a WN/diamond(110) Schottky contact was studied in r2SCAN with HSE06 band edges (remark: this method failed its lab check), where its electron barrier equals 4.23 eV and its hole barrier equals 1.06 eV. Fddd Ag2SeO4(011) on P4/nmm PrOI(001) was studied in r2SCAN+rVV10 with HSE06 band edges (remark: 4f levels left out), where its valence offset (film less substrate) equals 0.24 eV and its conduction offset (film less substrate) equals -2.05 eV. amorphous P0.6Ga0.4O2.1 on 4H-SiC was studied in r2SCAN meta-GGA (remark: a learned potential made the glass), where its insulator density equals 2.754 g/cm³ and its insulator's optical permittivity equals 2.243. Within r2SCAN+rVV10, a rhombohedral Bi(01-12)/cubic PbS(100) junction (remark: this method failed a lab check: work of separation) is found to have a work of separation of 0.48 J/m². Within r2SCAN with HSE06 band edges, ScRh3 on Ga2AsSb(110) (remark: this method failed its lab check) is found to have an electron barrier of 0.08 eV and a hole barrier of 0.33 eV. Within a dielectric-dependent hybrid+SOC, BaTiO3/AgNb0.25Sb0.75O3 on SrTiO3(001) (remark: this method failed a lab check: barrier for electrons) is found to have an electron barrier from the first layer into the second of -0.677 eV. P-4m2 CdZnTe2(001) [zincblende (100)] on I-42d CdSnAs2(100), fit 3 was studied in r2SCAN+rVV10, where its work of separation equals 1.79 J/m², its shortest distance across equals 2.37 Å and its interface dipole equals 0.93 eV. a film of cubic ThN(111) on monoclinic As2S3(010) was studied in r2SCAN+rVV10 with HSE06 band edges (remark: this method failed a lab check: a barrier's change between two metals on one substrate), where its electron barrier equals 0.40 eV and its hole barrier equals 2.31 eV. Ti5Sn3 on 6H-SiC(000-1) was studied in r2SCAN with HSE06 band edges (remark: this method failed its lab check), where its electron barrier equals 1.09 eV and its hole barrier equals 1.82 eV. C2/c ZrMo2O8(001) on Pm-3m SrTiO3(110) was studied in r2SCAN+rVV10 with HSE06 band edges, where its valence offset (film less substrate) equals -0.66 eV and its conduction offset (film less substrate) equals 0.33 eV. Within r2SCAN meta-GGA, crystalline Pd3Ir on amorphous HfSiO4 (remark: a learned potential made the glass; this method failed its lab check) is found to have an effective work function of 5.302 eV. a tetragonal Pt2Si(100)/tetragonal PbTiO3(100) junction was studied in r2SCAN+rVV10, where its shortest distance across equals 1.72 Å and its interface dipole equals 0.79 eV. a Be/6H-SiC(0001) Schottky contact was studied in r2SCAN with HSE06 band edges (remark: this method failed its lab check), where its electron barrier equals 0.36 eV and its hole barrier equals 2.55 eV. a MoSe2/TeO2 heterobilayer was studied in HSE06 with r2SCAN's spin-orbit shift, where its theoretical lower sheet's gap equals 3.665 eV and its theoretical upper sheet's gap equals 1.795 eV. a PdGa5/GaSb(001) Schottky contact was studied in r2SCAN meta-GGA, where its interface energy equals 0.39 J/m². Within r2SCAN with hybrid band edges, 4H-SiC with an a-SnTiO4 overlayer (remark: a learned potential made the glass) is found to have a hole barrier of 2.001 eV. Within r2SCAN+rVV10, P-4m2 HgCdTe2(100) [zincblende (110)] on P42/mmc PtS(110) is found to have a work of separation of 0.80 J/m², a shortest distance across of 2.52 Å and an interface dipole of -0.78 eV. crystalline Ti3Ta on amorphous ZrO2 was studied in r2SCAN with HSE06 band edges (remark: a learned potential made the glass; doubtful), where its hole barrier equals 4.25 eV. Within r2SCAN meta-GGA, amorphous Al0.5B0.5O0.33N0.78 on 4H-SiC (remark: a learned potential made the glass) is found to have an insulator density of 2.506 g/cm³ and an insulator's optical permittivity of 3.417. Sb_Si at the ZrSi(001)/Si(111) interface (incorporated dose: 1.95x10^14 at/cm2) was studied in HSE06 hybrid DFT (remark: the Fermi level reaches a band edge; an idealized interface; the same calculation in r2SCAN failed its lab check), where its electron barrier equals 0.03 eV and its hole barrier equals 1.12 eV. a-ZrO2 with a crystalline MgMo metal gate, with 2 O/nm² at the interface was studied in r2SCAN meta-GGA (remark: a learned potential made the glass), where its work function of the parted electrode equals 3.812 eV and its unrelaxed work of separation equals 3.041 J/m². the interface between Pd(111) and Mg2SiO4(100) was studied in r2SCAN+rVV10 (remark: this method failed a lab check: a work of adhesion's change between two substrates), where its work of separation equals 1.10 J/m², its work of adhesion (at most twice the metal's surface energy) equals 1.10 J/m² and its contact angle equals 115 degrees. Within r2SCAN+rVV10, Fd-3m HfMo2(100) on I-42d CaGeN2(001) (remark: this method failed a lab check: work of separation) is found to have a work of separation of 4.35 J/m². a film of rhombohedral PtTe(0001) on hexagonal WS2(0001) was studied in r2SCAN+rVV10 with HSE06 band edges (remark: this method failed a lab check: a barrier's change between two metals on one substrate), where its electron barrier equals 0.95 eV and its hole barrier equals 0.56 eV.